Computed values

## gaseous PtCpMe3⁻, doublet, rearranged, anion of: (cyclopentadienyl)trimethylplatinum
ωB97X-D3(BJ) results
Hirshfeld charge on the Pt atom: 0.35 e
Hirshfeld spin population on the Pt atom: 0.56